Calculated properties

Compound	Symmetry	Case	Theory	Remark	Result
InY3O6	R-3	-	DFT-r2SCAN	-	constant-volume specific heat (Cv, 298 K) 0.421 kJ/(kg K)
Bi3SbTe6	R-3m	p-type conduction	r2SCAN + SOC	The undoped crystal's own electrons and holes change the coefficient by 10 μV/K or more up to 10¹⁹ per cm³ at 300 K, up to 10²⁰ at 600 K and up to 10²⁰ at 900 K, and the second set's often at heavier doping and lower temperature too. Those values hang on the gap, and on giving electrons and holes the same relaxation time. r2SCAN usually makes a gap too narrow. HSE06 gives these bands a gap of 0.12 eV	maximum S²σ/τ at 300 K 17 ×10¹⁰ W/(m K² s); maximum S²σ/τ at 600 K 32 ×10¹⁰ W/(m K² s); maximum S²σ/τ at 900 K 43 ×10¹⁰ W/(m K² s)
AlYCaO4	I4mm	-	DFT-r2SCAN	signs depend on the cell's orientation	electrooptic constant r33 -2.80 pm/V; electrooptic constant r13 0.67 pm/V; electrooptic constant r51 -0.41 pm/V
Al4BaO7	C2/c	-	DFT-r2SCAN	-	Al–O nearest-neighbor distance 1.72 Å; Ba–O nearest-neighbor distance 2.73 Å
NaOH	P21/m	-	r2SCAN+rVV10	-	O–H nearest-neighbor distance 0.96 Å; Na–O nearest-neighbor distance 2.31 Å
FeMnP4O12	C2/c	-	r2SCAN+U and HSE06	-	highest LO frequency of the IR-active modes 1358 cm⁻¹
Zn3Te2Se	Cc	-	r2SCAN+rVV10	-	centroid of the Zn-projected phonon DOS 142 cm⁻¹; centroid of the Te-projected phonon DOS 120 cm⁻¹; centroid of the Se-projected phonon DOS 157 cm⁻¹
TaS3	P21/m	-	r2SCAN and r2SCAN+rVV10	-	optical dielectric constant 13.4; ionic permittivity 8.05; real part of the refractive index 3.66; Δn 1.409; reflectance R (hν < Eg) 0.326; electronic polarisability 14.4 Å³ per formula unit
CuAu-ordered In0.5Al0.5As	-	-	r2SCAN+rVV10 and r2SCAN	-	square of the largest thickness-shear coupling factor k 0.0 %; largest thin-film piezoelectric coefficient e31,f 0.04 C m⁻²; maximum piezoelectric energy-harvesting figure of merit (FOM) 0 GPa
CoSb2O4	P42/m	-	r2SCAN+U	-	average on-site harmonic force constant for cobalt 178 N/m; average on-site harmonic force constant for antimony 327 N/m; average on-site harmonic force constant for oxygen 196 N/m
P-WCu2S4	-	-	r2SCAN + SOC	-	thermoelectric power of the undoped crystal at 900 K 32 μV/K
Ti6BaO13	P-1	free carriers (electrons)	HSE06 + SOC	The electrons are so heavy that they may hop rather than move in bands, which the calculation assumes	Seebeck coefficient at 600 K and a carrier concentration of 1e+18 cm⁻³ -787 μV/K; Seebeck coefficient at 600 K and a carrier concentration of 1e+19 cm⁻³ -589 μV/K; Seebeck coefficient at 600 K and a carrier concentration of 1e+20 cm⁻³ -391 μV/K; Seebeck coefficient at 600 K and a carrier concentration of 1e+21 cm⁻³ -193 μV/K